| Crystal | Case | Functional | Remark | Result |
|---|---|---|---|---|
| amorphous Al$_2$O$_3$ with an amorphous ZrO$_2$ overlayer | O vacancy (charge -1; spin moment 1 μB; 1.9 Å into the amorphous ZrO2 from the interface; nearest its centre are Zr at 2.1 Å, Zr at 2.2 Å and O at 2.3 Å) in a stack | PBEsol on HSE06 geometries | atoms' shifts narrowly missed their lab check; one small model of the interface | initial-state Zr 3d XPS shift produced by the defect at a single atomic site 2.1 Å from its center -0.08 eV; initial-state Zr 3d XPS shift produced by the defect at a single atomic site 2.2 Å from its center -0.33 eV; initial-state O 1s XPS shift produced by the defect at a single atomic site 2.3 Å from its center -0.01 eV; initial-state O 1s BE shift due to the defect for the atom with the lower of 2 distinct values 2.4 Å from its center -0.21 eV; defect-induced O 1s core-level binding energy shift (initial-state approximation, single atom at 2.4 Å from the defect centre, higher-valued of 2 groups there) 0.11 eV; initial-state Zr 3d XPS shift produced by the defect at a single atomic site 2.5 Å from its center -0.84 eV |
| orthorhombic Hf$_{0.5}$Zr$_{0.5}$O$_2$(100) film on an amorphous SiO$_2$ substrate | O vacancy (charge +1; spin moment 1 μB; 4.5 Å into the orthorhombic Hf0.5Zr0.5O2 from the interface; nearest its centre are Zr at 2.2 Å, Hf at 2.2 Å and Hf at 2.4 Å) in a stack | PBEsol on HSE06 geometries | atoms' shifts narrowly missed their lab check; one small model of the interface; the alloy is an ordered stand-in | initial-state Zr 3d XPS shift produced by the defect at a single atomic site 3.4 Å from its center 0.17 eV |